Computed values

Formula & System & Functional & Remark & Quadrupole coupling C_Q of ¹⁷O [MHz] & Field-gradient asymmetry η \\
\hline
amorphous InGaZnO4 & O atom (of a hydroxyl; neighbours Zn at 1.98 Å (which has 4 O), In at 2.20 Å (6 O), In at 2.46 Å (6 O); H at 0.980 Å; 0.98 Å from the defect) at interstitial H (charge +1; as a hydroxyl; nearest metals Zn at 2.4 Å, In at 2.7 Å, In at 2.9 Å, Zn at 2.9 Å and In at 2.9 Å) & DFT-r2SCAN & such values missed their lab check; a learned potential made the glass; includes a lasting rearrangement of the glass & -5.97 & 0.27 \\